Calculated properties

With GFN1-xTB (tight binding), we obtain for HfSi₂N₄ in #6 (under 10 GPa pressure) a volume per atom of 11.1 Å³ per atom. With r2SCAN, we obtain for Sn₂Ag₃Cu₃ in #99 (-1.5% isotropic strain within the (001) plane) a volume per atom of 16.7 Å³ per atom.